Calculated properties

Compound; Symmetry; System; Functional; Remark; Result
zinc-blende AlAs; F-43m, cubic; interstitial silicon; DFT (r2SCAN); the guest may have taken a host atom's site; shortest Si–As bond length, q = +4 2.37 Å
S + Cs system (two neutral atoms in free space); -; b = 0 trajectory on the lowest electronic state found, as a function of relative translational energy; scalar-relativistic MP2; not checked against measurements; r_min at 1000 eV 0.587 Å